Computed values

[DD-RSH-CAM with spin-orbit coupling] Hg2InLiTe4 (space group I-42m): computed energy band gap = 1.19 eV
[r2SCAN+rVV10] Au2Se4W (space group I-42m): computed energy band gap = 0.65 eV
[HSE06] Cl6ReTl2 (space group Fm-3m): computed energy band gap = 2.67 eV
[HSE06] BaBi2CdRb2 (space group Pmc21): computed energy band gap = 0.21 eV